Calculated properties

LAK ΔSCF on r2SCAN geometries run on Ti3AlC(001)/m-HfO2(001)/Ti3AlC(001) MIM structure, O atom (bonded to 2 Hf at 2.02 to 2.05 Å and 1 Y at 2.27 Å; bonded to the added Y; 4.8 Å into the monoclinic HfO2(001) from the electrode's outer plane) at Y on Hf's site (2.9 Å into the monoclinic HfO2(001) from the electrode's outer plane) in a stack (remark: atoms' shifts narrowly missed their lab check; one small model of the interface; the stack's own moments are left out; the shift's zero is unsure by a few tenths of an eV) finished: O 1s binding energy minus its mean over atoms 3 to 5.5 Å from the metal in monoclinic HfO2(001) without the defect = -0.54 eV
PBE0-D3(BJ)/SMD//B3LYP-D4 run on the aqueous oxidation of the Ge-Si bond of Ge(SiH3)2(OH)-SiH3 (a cluster model of SiGe) by H2O2, 3 further explicit waters, etchant at 1 mol/L, a second alternative to the lowest path found, multistep oxidation (remark: this method missed its lab check; ωB97M-V's barriers for Ge and SiGe are far above those from measured etch rates) finished: Gibbs free energy barrier at 25 °C (largest rise from the reactants or any preceding minimum) = 85.6 kJ/mol
rev-vdW-DF2 run on interstitial B in the subsurface of Al/Ru-terminated RuAl(110), B areal density 1.3 nm⁻², energetically preferred site between 2.15 and 4.3 Å deep (remark: this method missed its lab check on pure metals) finished: energy change on absorbing one boron atom from BH3 gas, leaving 3/2 H2 in the gas phase (negative if energy is released) = -0.33 eV, ΔE relative to on-surface B = 1.00 eV
r2SCAN on HSE06 geometries run on zinc-blende indium(III) phosphide (F-43m), pair made of a P-on-In antisite and a P-on-In antisite, charge -1, spin 1/2, about C1 symmetry, nucleus: P with 2 P at 2.23 to 2.24 Å, part of the defect and with the most spin (remark: this charge is never the stable one) finished: spin density integrated over the atom's Voronoi cell = 0.384 electrons
LAK on r2SCAN geometries run on amorphous In-Ga-Zn oxide (In:Ga:Zn = 3:1:1), O atom (bonded to 3 In and 1 Ga; 3.24 Å from the defect) at an O vacancy holding one H (charge +1; as H on metal; the missing O was bonded to 4 In; nearest metals In at 2.1 Å, In at 2.2 Å, In at 2.6 Å, In at 2.6 Å and In at 3.7 Å) (remark: such values missed their lab check; a learned potential made the glass; the sign means little, as η is near 1) finished: electric quadrupole coupling constant C_Q of the O-17 nucleus = -1.71 MHz
G0W0@ωB97X-D3(BJ)//ωB97X-D3(BJ) run on gaseous ScCl3(thf), name: trichloro(tetrahydrofuran)scandium (remark: not checked against measurements) finished: EB of occupied level 13 (numbered from the HOMO, degenerate levels grouped) = 16.4 eV, EB of occupied level 14 (numbered from the HOMO, degenerate levels grouped) = 16.6 eV, EB of occupied level 15 (numbered from the HOMO, degenerate levels grouped) = 18.5 eV, EB of occupied level 16 (numbered from the HOMO, degenerate levels grouped) = 21.2 eV, EB of occupied level 17 (numbered from the HOMO, degenerate levels grouped) = 21.3 eV, EB of occupied level 18 (numbered from the HOMO, degenerate levels grouped) = 23.6 eV
r2SCAN+rVV10 run on β-Si3N4(0001) with 6.0 F and 6.0 NH per nm², surface F atom (bonded to Si, and to Hf of the adsorbate; 0.1 Å below the adsorbate-free surface's top heavy atom) beside intact adsorbed HfF4, coverage 0.67 per nm² finished: d_F-Si = 1.63 Å, substrate–adsorbate bond distance d(F–Hf) = 2.31 Å
LAK on r2SCAN geometries run on a-In-Zn-O (cation ratio In:Zn = 1:5), O atom (bonded to 4 Zn; 3.80 Å from the defect) at an O vacancy holding one H (charge -1; as H on metal; the missing O was bonded to 2 In and 1 Zn; nearest metals In at 1.7 Å, Zn at 1.8 Å, In at 2.6 Å, Zn at 2.8 Å and In at 3.0 Å) (remark: such values missed their lab check; a learned potential made the glass; it may ionize in a larger cell; metals trap two of the electrons, and in HSE06 such forms are almost never as stable as charge +1) finished: electric quadrupole coupling constant C_Q of the O-17 nucleus = 0.91 MHz
r2SCAN run on beta-Ga2O3 (C2/m), Li on Ga's site next to interstitial H, charge 0, at a 4-fold site of Ga, C1 symmetry, local vibrational mode: the highest of 2, mainly a stretch of O-H (remark: a nearby empty level may soften the modes too much) finished: H→D isotope shift of the defect's harmonic vibrational frequency = -997.3 cm^-1, harmonic H/D frequency ratio with the defect's H replaced by D = 1.374, ¹⁶O → ¹⁸O isotope shift of the harmonic frequency for an O atom 0.97 Å from the defect H atom = -11.7 cm^-1
HSE06 run on near-interface P vacancy, HfO2 on In-terminated (001) InP, 2.0 Å into the InP from interface 2, the lower cation-terminated (001) face of InP against HfO2, at a site bonded to 4 In (remark: one site in one model; this method missed its lab check) finished: 1D configuration coordinate offset ΔQ, charge states +3/+1 = 16.7 amu^½ Å
ωB97M-V//ωB97X-D3(BJ) run on the gas-phase protolysis TaH(CH3O)4 + H2 → TaH2(CH3O)3 + CH3OH finished: Eckart transmission coefficient for the highest-energy transition state at 100 °C = 1, Eckart transmission coefficient for the highest-energy transition state at 200 °C = 1, Eckart transmission coefficient for the highest-energy transition state at 300 °C = 1, Eckart transmission coefficient for the highest-energy transition state at 400 °C = 1
PBEsol run on 6-atom niobium cluster on an unsupported MoS2 monolayer with one out of 16 upper-layer S atoms missing, putative global minimum, unreacted with the surface (remark: the same calculation in r2SCAN+rVV10 missed its lab check; each separated part has a vacancy of its own; rests on an intact structure that is metastable against reacting with the surface) finished: binding energy per atom relative to isolated adatoms (positive = bound) = -0.22 eV, binding energy of one atom to the rest of the adsorbed cluster, relative to an isolated adatom (positive if bound) = 0.51 eV, fragmentation energy into adsorbed clusters of 4 and 2 atoms = 0.34 eV, fragmentation energy into adsorbed clusters of 3 and 3 atoms = 1.55 eV
r2SCAN+rVV10 run on Pca2₁ ZrO2 with Sc on 12.5% and W on 6.25% of the cation sites, σ = 0, Zr26Sc4W2O64 SQS (one configuration), homogeneous P reversal through Pbcm, O anions traversing the metal planes (remark: not checked against measurements) finished: ferroelectric switching barrier = 143.6 meV per formula unit, end-point energy difference of the switching path (final minus initial) at fixed dopant arrangement = -0.6 meV per formula unit, spontaneous polarization Ps (half the switched charge along c) = 70.3 μC/cm2
HSE06 on r2SCAN geometries run on underdense amorphous InGaZnO4 of density 5.53 g/cm³, In atom (with a share of the trapped electrons; neighbours O at 2.08, 2.26, 2.28, 2.37 and 2.38 Å; nearest metal Ga at 2.72 Å; 1.91 Å from the defect) at an O vacancy (charge 0; the missing O was bonded to 2 In and 2 Ga; nearest metals Ga at 1.8 Å, In at 1.9 Å, Ga at 2.4 Å, In at 2.6 Å and Ga at 3.4 Å) (remark: such values missed their lab check, which had only other elements; a learned potential made the glass; the sign means little, as η is near 1) finished: quadrupole coupling constant C_Q of ¹¹⁵In = 196 MHz, EFG tensor asymmetry = 0.91
DD-PBE0 on HSE06 geometries run on monoclinic zirconium dioxide, pair made of the O vacancy and Ga at the Zr position, charge -2, spin 1/2, on the O site with 3 Zr at a mean 2.09 Å, about C1 symmetry, nucleus: Zr with 6 O at 2.11 to 2.26 Å, with the most spin (remark: hardly checked against measurements for such a metal; much of the isotropic part may be the PAW potential's error; the isotropic part is numerically unsure by about 3 MHz; the orbital term is left out, and may be large; the isotropic part lacks core polarization) finished: isotropic component of the ⁹¹Zr hyperfine tensor = 66.3 MHz
r2SCAN+rVV10//rev-vdW-DF2 run on decomposition of surface-bound N2O to surface-bound NO and N on Ir(111) with 7.8 coadsorbed CO per nm², simulation cell of 1.03 nm² in the surface plane (remark: not checked against measurements; the layer rearranges into a higher form than its reference, and a lower one may exist) finished: ΔE_rxn (species adsorbed separately) = -0.95 eV